Simulation summary

the gas-phase oxidative addition Mo(EtCp)2 + NH3 → MoH(EtCp)2(NH2) | ωB97X-D3(BJ) | entropy change from separated reactants to the triplet-path TS at 298 K and 1 bar: -142.2 J/(mol K) | zero-point component of ΔH‡ for the S = 1 pathway vs. separated reactants: -5.0 kJ/mol
gas-phase reaction Si(CH3)2(N(CH3)2)(OH) + H2O = Si(CH3)(N(CH3)2)(OH)2 + CH4 | ωB97X-D3(BJ) | entropy of the singlet transition state relative to the separated reactants at 298 K and 1 bar: -179.0 J/(mol K) | zero-point energy of the singlet transition state relative to the separated reactants: 2.9 kJ/mol
the gas-phase ligand exchange BCl(CH2CH3)2 + Zn(C2H5)2 → B(CH2CH3)3 + Zn(C2H5)Cl | ωB97X-D3(BJ) | entropy of the singlet transition state relative to the separated reactants at 298 K and 1 bar: -200.8 J/(mol K) | zero-point energy of the singlet transition state relative to the separated reactants: 5.4 kJ/mol
gas-phase ligand exchange MoCp(CO)2(NO) + Al(CH3)3 → Mo(CH3)(CO)2(NO) + Al(CH3)2Cp | ωB97X-D3(BJ) (ωB97X-V for some structures) | entropy of the singlet transition state relative to the separated reactants at 298 K and 1 bar: -190.2 J/(mol K) | zero-point energy of the singlet transition state relative to the separated reactants: -3.2 kJ/mol
gas-phase reaction TiBr4 + CH3CH2OH → Ti(CH3CH2O)Br3 + HBr | ωB97X-D3(BJ) | entropy of the singlet transition state relative to the separated reactants at 298 K and 1 bar: -157.3 J/(mol K) | zero-point energy of the singlet transition state relative to the separated reactants: -11.6 kJ/mol
the gas-phase protolysis GaF2I + HI → GaFI2 + HF | ωB97X-D3(BJ) | entropy of the singlet transition state relative to the separated reactants at 298 K and 1 bar: -140.5 J/(mol K) | zero-point energy of the singlet transition state relative to the separated reactants: 0.6 kJ/mol